Computed values

Formula	Case	Theory	Remark	Electron energy at the peak of the ionization cross section [eV]
gaseous AcOnBu	name: butyl acetate	binary-encounter-Bethe (BEB) theory on Hartree-Fock orbitals with an ωB97M-V threshold	not checked against measurements	84
gaseous SiOCl	name: chlorooxosilicon	binary-encounter-Bethe (BEB) theory on Hartree-Fock orbitals with an ωB97M-V threshold	not checked against measurements	76
gaseous EtCOOH	name: propionic acid	binary-encounter-Bethe (BEB) theory on Hartree-Fock orbitals with an ωB97M-V threshold	not checked against measurements	88
gaseous CO(OH)2	name: carbonic acid	binary-encounter-Bethe (BEB) theory on Hartree-Fock orbitals with an ωB97M-V threshold	not checked against measurements	102
gaseous SiCl3	name: silicon trichloride	binary-encounter-Bethe (BEB) theory on Hartree-Fock orbitals with an ωB97M-V threshold	not checked against measurements	70
gaseous SiH2=NH	name: silanimine	binary-encounter-Bethe (BEB) theory on Hartree-Fock orbitals with an ωB97M-V threshold	not checked against measurements	68
gaseous Hthd	name: 2,2,6,6-tetramethyl-3,5-heptanedione (enol)	binary-encounter-Bethe (BEB) theory on Hartree-Fock orbitals with an ωB97M-V threshold	not checked against measurements	81
gaseous THF	name: tetrahydrofuran	binary-encounter-Bethe (BEB) theory on Hartree-Fock orbitals with an ωB97M-V threshold	not checked against measurements	81
gaseous CH2CN	name: cyanomethyl radical	binary-encounter-Bethe (BEB) theory on Hartree-Fock orbitals with an ωB97M-V threshold	not checked against measurements	82
gaseous HONO	name: nitrous acid	binary-encounter-Bethe (BEB) theory on Hartree-Fock orbitals with an ωB97M-V threshold	not checked against measurements	104
gaseous IMe	name: 1,3-dimethylimidazol-2-ylidene	binary-encounter-Bethe (BEB) theory on Hartree-Fock orbitals with an ωB97M-V threshold	not checked against measurements	77
gaseous CHF2CN	name: difluoroacetonitrile	binary-encounter-Bethe (BEB) theory on Hartree-Fock orbitals with an ωB97M-V threshold	not checked against measurements	104
gaseous c-C5HF7	name: 1,3,3,4,4,5,5-heptafluorocyclopentene	binary-encounter-Bethe (BEB) theory on Hartree-Fock orbitals with an ωB97M-V threshold	not checked against measurements	118